Computed values

Crystal & Space group & Case & Functional & Remark & Result \\
\hline
ion-pair production in the gas phase (e + SbOCl$_{2}$ → SbOCl⁺ + Cl⁻ + e) & - & - & B2GP-PLYP-D3(BJ)//ωB97X-D3(BJ) & not checked against measurements & thermochemical onset at 0 K 8.11 eV \\
beta-Ga2O3 & C2/m & N on O's site next to Ti on Ga's site, in its lowest form at each charge & r2SCAN meta-GGA & the pair may not be bound; the supercell may bias an open shell's anisotropy; not checked against measurements & P$_{min}$ (q = +1, E$_{F}$ at VBM), lowest principal value of the elastic dipole tensor P$_{ij}$ (P > 0 for expansion) 1.5 eV; middle eigenvalue of the elastic dipole tensor, charge state +1, E$_{F}$ at the valence band maximum (positive for lattice expansion) 4.6 eV; maximum principal elastic dipole, charge +1, E$_{F}$ − E$_{VBM}$ = 0 (positive for expansion) 5.0 eV \\
low-density amorphous InGaZnO$_{4}$ (5.24 g/cm³) & - & In atom (neighbours O at 2.00, 2.06, 2.11 and 2.14 Å; nearest metal Zn at 2.91 Å; 2.48 Å from the defect) at an O vacancy (charge +1; the missing O was bonded to 2 In and 1 Zn; nearest metals Zn at 1.9 Å, In at 2.3 Å, In at 2.5 Å, Ga at 3.1 Å and Ga at 3.8 Å) & r2SCAN meta-GGA & not checked against measurements; a learned potential made the glass; this method's Ga and In couplings were 30 to 70% too small in two measured radicals; the isotropic part lacks core polarization; this form is never the stable one in HSE06 & A$_{iso}$(¹¹⁵In) 86.0 MHz; ¹¹⁵In hyperfine coupling tensor principal component (smallest in magnitude) 82.0 MHz; middle eigenvalue of the In-115 hyperfine matrix (ordered by magnitude) 83.0 MHz; strongest principal hyperfine coupling to the indium-115 nucleus 93.0 MHz \\
reaction MoCp2* → Mo(cyclo[CCHCHCHCH])(Cp)* + H* on Mo(111) & - & - & rev-vdW-DF2 & - & stretched C-H bond length in the TS geometry (bond breaking) 1.73 Å; ν‡ (magnitude of the imaginary frequency, fixed slab) 809 cm⁻¹; Q$_{ads}$^TS (Bader, net) -1.42 e; E$_{ZPE}$(TS) − E$_{ZPE}$(IS) -0.15 eV \\
Zr$_{2}$Cu & C2/m & crystal structure from r²SCAN, cell edges b, c, a in order of increasing length & GGA-PBEsol & - & resistivity × mean free path (constant MFP, based on direction-averaged conductivity) 15.2 ×10⁻¹⁶ Ω m² \\
4L MoSe$_{2}$ (AbA BaB AbA BaB) & - & stacking listed bottom to top, anions in uppercase & optB86b-vdW & not checked against measurements & difference in mean electrostatic potential at the atomic sites (layer 2 minus layer 1, counted from the bottom) 8.8 mV; difference in mean electrostatic potential at the atomic sites (layer 3 minus layer 2, counted from the bottom) 0.0 mV; difference in mean electrostatic potential at the atomic sites (layer 4 minus layer 3, counted from the bottom) -8.8 mV \\
amorphous indium gallium zinc oxide with an atomic ratio of In:Ga:Zn = 5:1:3 & - & O atom (bonded to 3 In and 1 Zn; to 2 In and 1 Zn without the defect; 3.54 Å from the defect) at an O vacancy (charge +2; the missing O was bonded to 4 In; nearest metals In at 2.1 Å, In at 2.4 Å, In at 2.5 Å, In at 2.6 Å and Zn at 3.7 Å) & LAK on r2SCAN geometries & such values missed their lab check; a learned potential made the glass & C_Q (e²qQ/h) of ¹⁷O 2.45 MHz \\
an isolated pair of neutral Pd and Hf atoms & - & lowest electronic state found, positive if the Hf end is positive & scalar-relativistic r2SCAN & - & dipole moment function μ(R) at R = 1.4 Å 1.12 D; dipole moment function μ(R) at R = 1.5 Å 1.22 D; dipole moment function μ(R) at R = 1.6 Å 1.38 D; dipole moment function μ(R) at R = 1.8 Å 1.86 D; dipole moment function μ(R) at R = 2 Å 2.27 D; dipole moment function μ(R) at R = 2.2 Å 2.45 D \\
CsCl-type YAl & - & DFT-r2SCAN optimised crystal structure & r2SCAN meta-GGA & - & average carrier speed at the Fermi level 6.65 ×10⁵ m/s \\
HfSi & Pnma & (1 0 0) face, outer planes as cut: Hf/Hf/Si/Si at depths of 0.0/1.0/1.9/2.5 Å, axes: 6.9 × 3.8 × 5.2 Å & rev-vdW-DF2 & not checked against measurements & work function 3.9 eV \\
vacuum-separated HfO$_{2}$ (100) slab containing 8 cation planes and constructed from the non-centrosymmetric orthorhombic structure (space group Pca2_1) & - & polar c axis, 2 O replaced with F (2 F per O) on each face of a 25 Å² surface cell & r2SCAN+rVV10 & not checked against measurements & mean effective coordination number CN_eff for cation plane 1 from the top surface and its counterpart from the bottom surface 6.6; mean effective coordination number CN_eff for cation plane 2 from the top surface and its counterpart from the bottom surface 6.8; mean effective coordination number CN_eff for cation plane 3 from the top surface and its counterpart from the bottom surface 6.8; mean effective coordination number CN_eff for cation plane 4 from the top surface and its counterpart from the bottom surface 6.8 \\
gas-phase reaction Zn(NMe2)(OiPr) → Zn(OiPr) + NMe2 & - & - & a collision-limit estimate on CCSD(T)//PBE0-D3(BJ) & not checked against measurements & log10 of the upper limit to the high-pressure-limit rate constant (s⁻¹) at 200 °C -14.0; log10 of the upper limit to the high-pressure-limit rate constant (s⁻¹) at 300 °C -8.2; log10 of the upper limit to the high-pressure-limit rate constant (s⁻¹) at 400 °C -4.2 \\
the gas-phase dissociative electron attachment e⁻ + CF3CF=CHF → CHFCFCF2 + F⁻ & - & parent molecule: (Z)-1,2,3,3,3-pentafluoropropene & B2GP-PLYP-D3(BJ)//ωB97X-D3(BJ) & not checked against measurements & thermochemical onset at 0 K 1.64 eV \\
gas-phase reaction e + CoH$_{2}$Cl → CoH$_{2}$⁺ + Cl + 2e with rearrangement of the fragment ion & - & - & CCSD(T)//ωB97X-D3(BJ) & not checked against measurements; some of this molecule's thresholds have a large triples correction; a ground state's spin is unsure; a species has a lower, rearranged form & thermochemical onset at 0 K 10.08 eV \\
V_O with added N near the a-HfO$_{2}$/a-InGaZn$_{4}$O$_{7}$ interface & - & 6.7 Å from interface 1 on the amorphous InGaZn$_{4}$O$_{7}$ side & HISS & one site in one model; a lower structure may be missing; includes a wider rearrangement of the stack; not checked against measurements & energy required to remove the N atom to a free neutral atom at fixed defect charge +2 1.29 eV; energy gain on capture of a free N atom (positive if bound), Fermi level at the a-InGaZn$_{4}$O$_{7}$ valence band maximum 3.02 eV; binding energy with respect to atomic N (positive = exothermic binding) at E$_{F}$ = E$_{V}$ + E$_{g}$/2 of amorphous InGaZn$_{4}$O$_{7}$ 1.32 eV \\
NbNiP2 & Pnma & r2SCAN structure, axes b < a < c & PBEsol + Boltzmann transport with a constant relaxation time & the same calculation in r2SCAN missed its lab check on Hall coefficients for a constant mean free path & normal Hall coefficient at 295 K (low field along a, negative for n-type conduction) 13.8 ×10⁻¹⁰ m³/C; weak-field ordinary Hall coefficient at 295 K with the magnetic field along the b axis 2.17 ×10⁻¹⁰ m³/C; normal Hall coefficient at 295 K in a weak magnetic field parallel to c (negative for n-type conduction) 1.74 ×10⁻¹⁰ m³/C; directional mean of the ordinary Hall coefficient for ω$_{cτ}$ ≪ 1 at 295 K (R$_{H}$ < 0 for electrons) 5.90 ×10⁻¹⁰ m³/C \\
4H-SiC & P6$_{3}$mc & Si-site Mn, 4H polytype, charge 0, spin 3/2, on the hexagonal site of Si, about C3v symmetry, nucleus: C with 4 Si at 1.87 to 1.89 Å, 4.76 Å from the atom with the most spin, mean of 3 alike & HSE06 hybrid DFT & may be spin-contaminated & isotropic ¹³C hyperfine coupling constant 1.82 MHz; anisotropic ¹³C HFC A$_{aniso}$ (A∥ = A$_{iso}$ + 2A_aniso) 0.31 MHz; site spin magnetisation (Voronoi-cell integration) 0.005 electrons; s-projected spin magnetization within the atom's PAW sphere 0.001 electrons; p contribution to the site's PAW-sphere spin magnetisation 0.002 electrons \\
Pt & Fm$\bar{3}$m & freestanding 1.81 nm (111) film, 8-layer slab at 300 K, current in the [1$\bar{2}$1] direction & PBEsol + non-self-consistent spin-orbit coupling & not checked against measurements & conductance per unit width in the ballistic limit (Fermi energy shifted by -0.2 eV) 37.7 G₀/nm; conductance per unit width in the ballistic limit (Fermi energy shifted by -0.1 eV) 37.3 G₀/nm; conductance per unit width in the ballistic limit (Fermi energy shifted by +0.1 eV) 31.0 G₀/nm; conductance per unit width in the ballistic limit (Fermi energy shifted by +0.2 eV) 27.7 G₀/nm \\
aqueous [Ni(C2H4NO2)(H2O)4]⁺ & - & octahedral, triplet, ligand bound by 1 O on N and 1 carbonyl O, protonated at amide N; ligand, in any protonation state: acetohydroxamate & B3LYP-D4/C-PCM with 12 explicit outer waters & - & mean bond length from Ni to the ligand's O on N 2.048 Å; mean bond length from Ni to the ligand's carbonyl O 2.078 Å; d$_{avg}$(Ni–OH₂) 2.108 Å; total number of HBs donated to the outer solvating waters 9; number of H-bonds accepted from outer-shell waters 5 \\
Be + Cr system (two neutral atoms in free space) & - & lowest-energy electronic state found & scalar-relativistic r2SCAN & - & highest occupied molecular orbital energy at a separation of 0.07 Å -3.76 eV; highest occupied molecular orbital energy at a separation of 0.1 Å -2.75 eV; highest occupied molecular orbital energy at a separation of 0.125 Å -4.90 eV; highest occupied molecular orbital energy at a separation of 0.15 Å -4.92 eV; highest occupied molecular orbital energy at a separation of 0.2 Å -4.95 eV; highest occupied molecular orbital energy at a separation of 0.25 Å -4.94 eV \\
HfZrO$_{4}$ & P$\bar{1}$ & Hf-site Bi, atomically ordered alloy & DD-RSH-CAM & - & nearest-neighbour Bi–O distance, charge state +1 2.05 Å; off-center displacement of Bi (charge state +1) 0.04 Å; nearest-neighbour Bi–O distance, charge state -1 2.16 Å; off-center displacement of Bi (charge state -1) 0.09 Å \\
bixbyite In$_{2}$O$_{3}$ & - & In-site Sc, Wyckoff position 24d, 6 O neighbors, mean distance 2.19 Å, chemical potentials referenced to the elemental phases (Δμ$_{i}$ = 0) & HSE06 hybrid DFT & a hybrid suits this metal reservoir poorly; not checked against measurements & formation energy (E$_{F}$ = E$_{g}$/2) -5.08 eV; preferred defect charge q with the electron chemical potential at mid-gap 0.00 e; ΔE$_{f}$(q = 0) with the Fermi energy at the VBM -5.08 eV \\
the reaction cyclo[C(CHCH3)CHCHCHCH]* + O* → cyclo[C(CHCH2)CHCHCHCH]* + OH* on Co(0001) & - & - & rev-vdW-DF2 & this method missed its lab check & E$_{TS}$ − E$_{IS}$, with the reactants adsorbed separately as the initial state 0.99 eV \\
clean (010) face of orthorhombic NiSi (Pnma, shortest axis b) & - & O atom (in Cl3MoO; bonded to Mo, and to Si of the surface) of reacted MoOCl4 (split into Cl3MoO (on Ni and Si) and Cl (on Si)), adsorbed at an areal density of 0.89/nm² & r2SCAN ΔSCF on r2SCAN+rVV10 geometries & its lab check passed, but had no case like this; the thin slab distorts; the surface is metastable, as it has a lower form; other products may be lower & O 1s binding energy (referenced to the Fermi level, calibrated to one measured line) 530.40 eV \\